First-principles data

Crystal	Space group	Method	Result
Ni6S5	Cmc2_1	r2SCAN meta-GGA	average volume per atom 14 Å3/atom
GeH2I2	C2/m	r2SCAN+rVV10	avg. Bader charge (Ge) 0.75 e; avg. Bader charge (H) -0.01 e; avg. Bader charge (I) -0.37 e